{"formula": "ordered InSe0.75S0.25", "case": "isolated sheet, under an in-plane biaxial strain of +4%", "xc": "DFT-LDA", "remark": "doubtful", "ionization energy [eV]": 6.0}
{"formula": "SnS2", "case": "isolated sheet, under an in-plane biaxial strain of +1%", "xc": "GGA-PBE", "electron affinity [eV]": 5.3}
{"formula": "FeCu3", "sg": "No. 123", "case": "+1.2% (001) biaxial strain", "xc": "PET-OMat-S (machine-learned potential)", "remark": "doubtful", "energy relative to the unstrained cell [meV/atom]": 0.838, "mean in-plane stress, positive in tension [GPa]": 0.863}
{"formula": "defect chalcopyrite HgGa2Se4", "xc": "PET-MAD-S 1.6 (machine-learned potential)", "volume [Å³/atom]": 26}
{"formula": "Pb3BiSb5Te12", "case": "sheet", "xc": "r²SCAN", "lattice constant a [Å]": 7.608, "mean distance to the nearest neighbour [Å]": 3.092, "height between the outermost atoms [Å]": 11.24}
{"formula": "Mn2NF", "sg": "No. 166", "xc": "GGA-PBE", "remark": "not the ground state; doubtful", "spin polarisation near the Fermi level [%]": 13.95}
{"formula": "ordered MgZr0.5Ti0.5O3", "sg": "No. 123", "xc": "r2SCAN+rVV10", "bulk modulus [GPa]": 185}
{"formula": "HfSnS2Se2", "case": "isolated sheet", "xc": "vdW-DF-C09", "density of states within about 0.2 eV of the Fermi level [states/eV per atom]": 0.171}
{"formula": "WTiV2O8", "sg": "No. 6", "case": "strained +1.8% in shear between [010] and [001]", "xc": "RPBE", "net magnetic moment [μB/atom]": 0.3}
{"formula": "BaSrZrNbO6", "sg": "No. 216", "xc": "GGA-PBEsol", "volume [Å³/atom]": 14}
{"formula": "Pb2Cd", "sg": "No. 139", "xc": "GGA-PBEsol", "volume [Å³/atom]": 27}
{"formula": "Ge5SiP6", "sg": "No. 8", "xc": "r2SCAN+D3(BJ)", "computed smallest direct gap [eV]": 0.629}
{"formula": "B1 TiC", "case": "at 5 GPa", "xc": "GGA-PBE", "remark": "without LO-TO splitting", "highest zone-center phonon frequency [cm-1]": 533}
{"formula": "InScSe3", "sg": "No. 194", "xc": "DFT-LDA", "remark": "doubtful: the gap is so narrow that the bands may be crossed or inverted", "computed smallest direct gap [eV]": 0.126}
{"formula": "TiMoN2", "sg": "No. 164", "case": "+1% (0001) biaxial strain", "xc": "r²SCAN", "mean Fermi velocity [10⁵ m/s]": 3.425, "energy relative to the unstrained cell [meV/atom]": 3.524, "mean in-plane stress, positive in tension [GPa]": 6.100}
{"formula": "Zn8S5Se3", "sg": "P3m1", "case": "-1% biaxial strain in the (0001) plane", "xc": "r²SCAN", "strain normal to the (0001) plane [%]": 0.613}